First-principles data

tetragonal CH4N2Se (P4/nmm, No. 129) was studied in rev-vdW-DF2, where its stiffness matrix element C33 equals 51.49 GPa, its stiffness matrix element C44 equals 6.83 GPa and its Poisson's ratio (Hill) equals 0.317.
Within DFT-PBEsol, BaLa2Se3 (P-3m1) is found to have a stiffness matrix element C33 of 91.38 GPa, a stiffness matrix element C44 of 51.67 GPa, a Poisson's ratio (Hill) of 0.281, a longitudinal sound speed in the polycrystalline material of 4.144 km s⁻¹, a polycrystalline transverse sound velocity of 2.288 km s⁻¹ and a Debye temperature (elastic) of 245.9 K.
hexagonal Pd5Pt (P-62m, No. 189) (using the Pd5Ni cell parameters) was studied in DFT-PBEsol, where its stiffness matrix element C33 equals 403.3 GPa, its stiffness matrix element C44 equals 48.31 GPa, its Poisson's ratio (Hill) equals 0.402, its longitudinal sound speed in the polycrystalline material equals 4.929 km s⁻¹, its polycrystalline transverse sound velocity equals 1.992 km s⁻¹ and its Debye temperature (elastic) equals 278.3 K.
hexagonal Zr3PtNiAgAl3 (P-6, No. 174) was studied in DFT-HSE06, where its stiffness matrix element C33 equals 180.4 GPa, its stiffness matrix element C44 equals 96.83 GPa, its Poisson's ratio (Hill) equals 0.308, its longitudinal sound speed in the polycrystalline material equals 5.427 km s⁻¹, its polycrystalline transverse sound velocity equals 2.857 km s⁻¹ and its Debye temperature (elastic) equals 367.1 K.
D1a WNi4 was studied in DFT-PBEsol, where its stiffness matrix element C33 equals 353.2 GPa, its stiffness matrix element C44 equals 159.6 GPa, its Poisson's ratio (Hill) equals 0.319, its longitudinal sound speed in the polycrystalline material equals 5.773 km s⁻¹, its polycrystalline transverse sound velocity equals 2.975 km s⁻¹ and its Debye temperature (elastic) equals 442.3 K.
Within DFT-PBEsol, tetragonal CoPtRu2Al4 (P4mm, No. 99) is found to have a stiffness matrix element C33 of 349.7 GPa, a stiffness matrix element C44 of 116.5 GPa, a Poisson's ratio (Hill) of 0.293, a longitudinal sound speed in the polycrystalline material of 6.135 km s⁻¹, a polycrystalline transverse sound velocity of 3.320 km s⁻¹ and a Debye temperature (elastic) of 469.4 K.
tetragonal Tl2MgCl2I2 (I4/mmm, No. 139) (under 1.5 GPa) was studied in DFT-r2SCAN, where its stiffness matrix element C33 equals 54.40 GPa, its stiffness matrix element C44 equals 7.38 GPa, its Poisson's ratio (Hill) equals 0.316, its longitudinal sound speed in the polycrystalline material equals 2.903 km s⁻¹, its polycrystalline transverse sound velocity equals 1.506 km s⁻¹ and its Debye temperature (elastic) equals 161.2 K.
hexagonal YHf3N4 (P63/mmc, No. 194) was studied in DFT-PBEsol, where its stiffness matrix element C33 equals 448.1 GPa, its stiffness matrix element C44 equals 175.1 GPa, its Poisson's ratio (Hill) equals 0.231, its longitudinal sound speed in the polycrystalline material equals 6.277 km s⁻¹, its polycrystalline transverse sound velocity equals 3.714 km s⁻¹ and its Debye temperature (elastic) equals 535.0 K.
Within rVV10, delta-GaSe (P63mc) is found to have a stiffness matrix element C33 of 38.66 GPa, a stiffness matrix element C44 of 8.57 GPa and a Poisson's ratio (Hill) of 0.265.
Within DFT-PBEsol, Sc2Y2GaN5 (R-3m) is found to have a stiffness matrix element C33 of 379.3 GPa, a stiffness matrix element C44 of 99.82 GPa, a Poisson's ratio (Hill) of 0.279, a longitudinal sound speed in the polycrystalline material of 7.587 km s⁻¹, a polycrystalline transverse sound velocity of 4.203 km s⁻¹ and a Debye temperature (elastic) of 608.3 K.
Within DFT-HSE06, hexagonal Ti4InSnC2 (P-6m2, No. 187) is found to have a stiffness matrix element C33 of 287.8 GPa, a stiffness matrix element C44 of 104.9 GPa, a Poisson's ratio (Hill) of 0.201, a longitudinal sound speed in the polycrystalline material of 6.844 km s⁻¹, a polycrystalline transverse sound velocity of 4.189 km s⁻¹ and a Debye temperature (elastic) of 561.5 K.
Within DFT-r2SCAN, CsK5P2 (P3m1) is found to have a stiffness matrix element C33 of 29.16 GPa, a stiffness matrix element C44 of 4.94 GPa, a Poisson's ratio (Hill) of 0.322, a longitudinal sound speed in the polycrystalline material of 3.252 km s⁻¹, a polycrystalline transverse sound velocity of 1.666 km s⁻¹ and a Debye temperature (elastic) of 166.8 K.
rhombohedral Mg3PtPd8 (R-3m, No. 166) was studied in DFT-PBEsol, where its stiffness matrix element C33 equals 253.5 GPa, its stiffness matrix element C44 equals 21.28 GPa, its Poisson's ratio (Hill) equals 0.377, its longitudinal sound speed in the polycrystalline material equals 4.623 km s⁻¹, its polycrystalline transverse sound velocity equals 2.055 km s⁻¹ and its Debye temperature (elastic) equals 270.2 K.
rhombohedral CaTiH4 (R-3m, No. 166) was studied in DFT-HSE06, where its stiffness matrix element C33 equals 193.6 GPa, its stiffness matrix element C44 equals 62.82 GPa, its Poisson's ratio (Hill) equals 0.222, its longitudinal sound speed in the polycrystalline material equals 7.723 km s⁻¹, its polycrystalline transverse sound velocity equals 4.616 km s⁻¹ and its Debye temperature (elastic) equals 723.1 K.
Within DFT (LDA), tetragonal CdCoSe2 (P-4m2, No. 115) (remark: not the ground state) is found to have a stiffness matrix element C33 of 27.14 GPa, a stiffness matrix element C44 of 11.84 GPa and a Poisson's ratio (Hill) of 0.286.
Within DFT-PBEsol, tetragonal Mg2AgAlSe4 (I-42m, No. 121) is found to have a stiffness matrix element C33 of 63.92 GPa, a stiffness matrix element C44 of 22.14 GPa, a Poisson's ratio (Hill) of 0.363, a longitudinal sound speed in the polycrystalline material of 4.276 km s⁻¹, a polycrystalline transverse sound velocity of 1.982 km s⁻¹ and a Debye temperature (elastic) of 227.0 K.
Within DFT-HSE06, alpha-tungsten monoboride is found to have a stiffness matrix element C33 of 645.1 GPa, a stiffness matrix element C44 of 254.1 GPa, a Poisson's ratio (Hill) of 0.242, a longitudinal sound speed in the polycrystalline material of 6.579 km s⁻¹, a polycrystalline transverse sound velocity of 3.837 km s⁻¹ and a Debye temperature (elastic) of 583.0 K. In the lab, it shows a Debye temperature of 391 K (calorimetric, low-temperature specific heat).
Within DFT-PBEsol, tetragonal K5AuO2Se (P4/mmm, No. 123) is found to have a stiffness matrix element C33 of 71.86 GPa, a stiffness matrix element C44 of 7.74 GPa, a Poisson's ratio (Hill) of 0.298, a longitudinal sound speed in the polycrystalline material of 3.598 km s⁻¹, a polycrystalline transverse sound velocity of 1.930 km s⁻¹ and a Debye temperature (elastic) of 211.7 K.
Within DFT-PBEsol, trigonal Nb10Ga7 (P-31m, No. 162) is found to have a stiffness matrix element C33 of 311.5 GPa, a stiffness matrix element C44 of 81.06 GPa, a Poisson's ratio (Hill) of 0.270, a longitudinal sound speed in the polycrystalline material of 5.983 km s⁻¹, a polycrystalline transverse sound velocity of 3.358 km s⁻¹ and a Debye temperature (elastic) of 437.0 K.
tetragonal NbVO5 (P4/nmm, No. 129) was studied in DFT-r2SCAN, where its stiffness matrix element C33 equals 110.5 GPa, its stiffness matrix element C44 equals 39.03 GPa, its Poisson's ratio (Hill) equals 0.282, its longitudinal sound speed in the polycrystalline material equals 6.439 km s⁻¹, its polycrystalline transverse sound velocity equals 3.547 km s⁻¹ and its Debye temperature (elastic) equals 495.6 K.
trigonal ZnCd5S2Te4 (P3m1, No. 156) was studied in DFT-PBEsol, where its stiffness matrix element C33 equals 82.81 GPa, its stiffness matrix element C44 equals 12.58 GPa, its Poisson's ratio (Hill) equals 0.354, its longitudinal sound speed in the polycrystalline material equals 3.482 km s⁻¹, its polycrystalline transverse sound velocity equals 1.653 km s⁻¹ and its Debye temperature (elastic) equals 178.5 K.
Within DFT-PBEsol, tetragonal Sr4Al5La (P4/mmm, No. 123) is found to have a stiffness matrix element C33 of 48.63 GPa, a stiffness matrix element C44 of 40.30 GPa, a Poisson's ratio (Hill) of 0.235, a longitudinal sound speed in the polycrystalline material of 4.301 km s⁻¹, a polycrystalline transverse sound velocity of 2.530 km s⁻¹ and a Debye temperature (elastic) of 272.4 K.
Within DFT-r2SCAN, trigonal TiSeO (P31, No. 144) is found to have a stiffness matrix element C33 of 37.44 GPa, a stiffness matrix element C44 of 10.39 GPa, a Poisson's ratio (Hill) of 0.282, a longitudinal sound speed in the polycrystalline material of 3.021 km s⁻¹, a polycrystalline transverse sound velocity of 1.663 km s⁻¹ and a Debye temperature (elastic) of 191.2 K.
Within rev-vdW-DF2, rhombohedral hafnium disulfide (HfS2) (R-3m, No. 166) is found to have a stiffness matrix element C33 of 38.01 GPa, a stiffness matrix element C44 of 6.06 GPa and a Poisson's ratio (Hill) of 0.256.
MnRhPd6 (P4/mmm) was studied in DFT-r2SCAN (remark: doubtful), where its stiffness matrix element C33 equals 219.1 GPa, its stiffness matrix element C44 equals 90.83 GPa, its max. Γ phonon freq. (computed cell) equals 234.9 cm⁻¹, its maximum spin magnetic moment on a single atom equals 4.299 μB, its Poisson's ratio (Hill) equals 0.349 and its longitudinal sound speed in the polycrystalline material equals 4.811 km s⁻¹.
Within HSE06+D3, trigonal TePCl (P3m1, No. 156) (using the TeAsCl cell parameters) is found to have a stiffness matrix element C33 of 11.62 GPa, a stiffness matrix element C44 of 6.89 GPa and a Poisson's ratio (Hill) of 0.150.
tetragonal Sr2RhH5 (I4mm, No. 107) was studied in DFT-PBEsol, where its stiffness matrix element C33 equals 92.30 GPa, its stiffness matrix element C44 equals 26.18 GPa, its Poisson's ratio (Hill) equals 0.232, its longitudinal sound speed in the polycrystalline material equals 4.352 km s⁻¹, its polycrystalline transverse sound velocity equals 2.572 km s⁻¹ and its Debye temperature (elastic) equals 357.4 K.
Within vdW-DF2, tetragonal Sr4Sb2O (I4mm, No. 107) is found to have a stiffness matrix element C33 of 46.27 GPa, a stiffness matrix element C44 of 24.07 GPa, a Poisson's ratio (Hill) of 0.225, a longitudinal sound speed in the polycrystalline material of 3.946 km s⁻¹, a polycrystalline transverse sound velocity of 2.351 km s⁻¹ and a Debye temperature (elastic) of 242.5 K.
tetragonal SrAuP (I-4m2, No. 119) was studied in DFT-PBEsol, where its stiffness matrix element C33 equals 155.5 GPa, its stiffness matrix element C44 equals 30.13 GPa, its Poisson's ratio (Hill) equals 0.299, its longitudinal sound speed in the polycrystalline material equals 3.960 km s⁻¹, its polycrystalline transverse sound velocity equals 2.121 km s⁻¹ and its Debye temperature (elastic) equals 249.4 K.
Within DFT-PBEsol, KRhSe2 (R-3m) is found to have a stiffness matrix element C33 of 67.37 GPa, a stiffness matrix element C44 of 28.69 GPa, a Poisson's ratio (Hill) of 0.276, a longitudinal sound speed in the polycrystalline material of 4.205 km s⁻¹, a polycrystalline transverse sound velocity of 2.341 km s⁻¹ and a Debye temperature (elastic) of 275.7 K.
Within optPBE-vdW, trigonal AlGaN2 (P-3m1, No. 164) is found to have a stiffness matrix element C33 of 562.4 GPa, a stiffness matrix element C44 of 145.7 GPa, a Poisson's ratio (Hill) of 0.202, a longitudinal sound speed in the polycrystalline material of 8.980 km s⁻¹, a polycrystalline transverse sound velocity of 5.489 km s⁻¹ and a Debye temperature (elastic) of 863.6 K.
trigonal MgCd2HgTe4 (P3m1, No. 156) was studied in DFT-HSE06, where its stiffness matrix element C33 equals 67.72 GPa, its stiffness matrix element C44 equals 12.12 GPa, its Poisson's ratio (Hill) equals 0.338, its longitudinal sound speed in the polycrystalline material equals 3.196 km s⁻¹, its polycrystalline transverse sound velocity equals 1.583 km s⁻¹ and its Debye temperature (elastic) equals 161.8 K.